DFT results

AgAlO2, (100)-cut slab, about 11 Å thick, with Au for the outermost Ag by hybrid DFT (HSE06) → electron affinity (EA) 3.83 eV